First-principles data

Ni3O4 [Cmmm, no. 65]; r2SCAN meta-GGA; E_form: -1.12 eV atom⁻¹